bare molybdenum(110) versus amorphous SiO2, OH coverage 4.1 nm⁻², initial uptake of Mo(CO)6 after the inhibitor aniline (100 Pa; a layer with a one-molecule gap in each cell wherever it stays), precursor pressure of 10 Pa by transition-state theory on rev-vdW-DF2//r²SCAN+rVV10 (no better than guessing on published processes) (remark: this method missed its lab check on sticking probabilities; first steps on ideal surfaces, not a film's selectivity; one patch of a glass that a learned potential made; the slab has a lower form; this approach missed its lab check on selectivity; uptake on Mo(110) may be too high) -> base-10 logarithm of the uptake rate on Mo(110) relative to SiO2 at 150 °C 11.6, base-10 logarithm of the uptake rate on Mo(110) relative to SiO2 at 250 °C 10.3, base-10 logarithm of the uptake rate on Mo(110) relative to SiO2 at 350 °C 9.3
the Σ25 (430)[001] symmetric tilt grain boundary in fcc Cu by GGA-PBEsol (remark: the same calculation in r2SCAN missed its lab check; may depend on the cell's size) -> GB energy 0.731 J/m2
pristine Si(001)(2×1), band of the Si-H stretch of SiH2 bonded to Cl and Si (2 modes per cell) at the reacting site after the step SiH3Cl(g) → SiH2Cl* + H* (at the two atoms of one dimer (bare Si and bare Si)), in-plane cell area of 2.4 nm² by GGA-PBEsol (remark: the product may have lower forms) -> mean bond distance of the stretching bonds 1.498 Å
amorphous Ga2O3, O atom (bonded to 3 Ga; 3.88 Å from the defect) at interstitial H (charge -1; as H on metal; nearest metals Ga at 1.6 Å, Ga at 2.2 Å, Ga at 2.5 Å, Ga at 2.6 Å and Ga at 3.2 Å) by HSE06 on r²SCAN geometries (remark: such values missed their lab check; a learned potential made the glass; usually not the lowest form at this charge; includes a lasting rearrangement of the glass) -> electric quadrupole coupling constant C_Q of the O-17 nucleus 6.44 MHz
reaction RuH(CO)2⁺(g) → RuH(CO)⁺(g) + CO(g) by ωB97M-V//ωB97X-D3(BJ) (remark: not checked against measurements) -> dissociation energy (T = 0 K) 2.08 eV
wurtzite AlN with B on 8.33% of the cation sites, (0001) film at +2% biaxial strain, one quasi-random Al44B4N48 cell, single domain by r²SCAN+rVV10 (remark: not checked against measurements) -> piezoelectric stress constant e33 1.88 C m⁻², piezoelectric stress constant e31 -0.43 C m⁻², piezoelectric stress constant e15 -0.06 C m⁻², effective e31 of a clamped film -1.04 C m⁻²
low-density a-InGaZnO4 model with ρ = 4.75 g·cm⁻³, O atom (neighbours Zn at 1.83 Å (which has 3 O), Ga at 1.88 Å (4 O), In at 2.08 Å (4 O); 3.21 Å from the defect) at an O vacancy (charge +2; the missing O was bonded to 2 In and 1 Zn; nearest metals Zn at 2.4 Å, Zn at 2.8 Å, In at 2.9 Å, Ga at 3.9 Å and Zn at 4.0 Å) by LAK on r²SCAN geometries (remark: such values missed their lab check; a learned potential made the glass; includes a lasting rearrangement of the glass) -> electric quadrupole coupling constant C_Q of the O-17 nucleus 4.56 MHz, quadrupolar asymmetry 0.17
a-InGaZnO (In:Ga:Zn = 1:3:2), O atom (bonded to 1 In, 1 Ga and 1 Zn at 1.80 to 2.11 Å), sample 4, generated by quenching, no defect introduced by LAK on r²SCAN geometries (remark: such values missed their lab check; a learned potential made the glass) -> electric quadrupole coupling constant C_Q of the O-17 nucleus 4.81 MHz